First-principles data

- a 2-atom Ti cluster on bare Ge(100), with buckled dimers (p(2×2)), lowest form found, including any reaction with the surface: PBEsol (remark: the same calculation in r2SCAN+rVV10 missed its lab check; it reacts with the surface, and a lower structure may well be missing) formation energy per atom with respect to bulk metal 0.05 eV, per-atom atomization energy of the supported cluster, to free atoms and the bare surface 5.77 eV
- Fe_4 cluster on the clean GaN(10$\bar{1}$0) surface, putative global minimum, unreacted with the surface: PBEsol (remark: the same calculation in r2SCAN+rVV10 missed its lab check; rests on an intact structure that is metastable against reacting with the surface; the flat form isn't level) formation energy per atom with respect to bulk metal 1.68 eV, per-atom atomization energy of the supported cluster, to free atoms and the bare surface 3.98 eV, fragmentation energy into adsorbed clusters of 2 and 2 atoms 1.07 eV
- cluster of 4 titanium atoms on the otherwise adsorbate-free (110) face of rutile TiO$_{2}$, putative global minimum, unreacted with the surface: PBEsol (remark: the same calculation in r2SCAN+rVV10 missed its lab check; a larger cell may hold a lower, longer shape; rests on an intact structure that is metastable against reacting with the surface; its magnetic state differs between methods; depends on the slab's thickness) formation energy per atom with respect to bulk metal 0.03 eV, per-atom atomization energy of the supported cluster, to free atoms and the bare surface 5.79 eV